Computed values

When BHF(a) → BH(a) + F(a) on the Mo(111) facet is calculated with harmonic transition-state theory on RPBE//rev-vdW-DF2, the log10 of the forward rate constant in s⁻¹ at 200 °C is 9.7, the log10 of the forward rate constant in s⁻¹ at 300 °C is 10.3, the log10 of the forward rate constant in s⁻¹ at 400 °C is 10.7 and the common logarithm of the rate constant of the back reaction in s⁻¹ per site, at 300 °C and unit coverages is 4.3.
When CCCCHO(a) → CCCCO(a) + H(a) on the Ru(10-11) facet is calculated with harmonic transition-state theory on rev-vdW-DF2 (remark: this method missed its lab check on barriers), the log10 of the forward rate constant in s⁻¹ at 200 °C is 6.3, the log10 of the forward rate constant in s⁻¹ at 300 °C is 7.5, the log10 of the forward rate constant in s⁻¹ at 400 °C is 8.4 and the common logarithm of the rate constant of the back reaction in s⁻¹ per site, at 300 °C and unit coverages is 6.9.